First-principles data

Crystal, Case, Theory, Remark, Energy change on adsorption of the intact molecule (negative if bound) [eV]
bare tungsten(110), "MoCl5 adsorbed on a full inhibitor layer of 1,3-dimethylimidazol-2-ylidene (bound by IMe → C5H7N2* + ½ H2; 3.4 per nm²), less one molecule per cell,, 1.48 nm² cell", optB88-vdW//r²SCAN+rVV10, not checked against measurements, -3.99